Simulation summary

an unsupported (111) nanosheet comprising 2 cationic layers of orthorhombic Pca21-HfO₂ (polar axis c, bare) was studied in r2SCAN+rVV10 (remark: not checked against measurements; includes the effect of the field from its faces' net charge), where its excess stress per face along the cell's 7.11 Å edge (positive if tensile) equals 3.85 N/m, its excess stress per face perpendicular to the cell's 7.11 Å edge (positive if tensile) equals 3.67 N/m and its magnitude of the shear excess stress per face along the cell's 7.11 Å edge equals 0.04 N/m.